| compound | case | method | remark | result |
|---|---|---|---|---|
| Si-doped wurtzite AlN with Si on 6.25% of cation sites and charge-compensating vacancies on 2.08% of cation sites | (0001) film at -3% biaxial strain, one quasi-random Al44Si3N48 cell | DFT-PBEsol | the same calculation in r2SCAN+rVV10 missed its lab check | electromechanical coupling kt² 3.2 % |
| O vacancy in the vicinity of the a-InGaZnO4/a-SiO2 interface (model no. 2) | 1.2 Å into the amorphous InGaZnO4 from interface 1, total charge 0, reaction: the O vacancy + H2 → 2 H on its cations | RPBE + transition-state theory with a kT/h prefactor | one path at one site in one model; not checked against measurements | log10 of the zero-point-corrected forward rate per second (at 125 °C) 0.8; log10 of the zero-point-corrected forward rate per second (at 400 °C) 6.0 |
| reduced-density amorphous InGaZnO4 (ρ = 5.24 g cm⁻³) | H atom (of a hydroxyl; nearest O at 1.002 and 1.64 Å; its O has Ga at 2.02 Å (which has 5 O), In at 2.18 Å (5 O)) at interstitial H (charge -1; as a hydroxyl; nearest metals Ga at 2.5 Å, In at 2.6 Å, In at 2.9 Å, Ga at 2.9 Å and In at 3.0 Å) | HSE06 on r²SCAN geometries | such values missed their lab check, which had only other elements; a learned potential made the glass; metals trap two of the electrons, and in HSE06 such forms are almost never as stable as charge +1; includes a lasting rearrangement of the glass | quadrupole coupling C_Q of ²H 0.190 MHz; field-gradient asymmetry η 0.06 |
| 4H-SiC(000-1) with all other sites capped by H | reaction C2H4(g) → C2H4* (addition to dangling bonds; one C atom bonds to the bare site) at a bare C atom, a neighbouring C bears H, 0.98 nm² cell | r²SCAN+rVV10 | not checked against measurements | adsorption energy before reaction (negative if bound) -0.20 eV; reaction energy (from the separated reactants to the product) -0.90 eV |